BeAl<sub>2</sub>C<sub>2</sub> [R-3m, no. 166] / DFT (PBE) / ρ: 2.82 g cm⁻³ / formation energy with respect to competing phases: 39 meV per atom / cohesive energy per atom: 5.36 eV atom⁻¹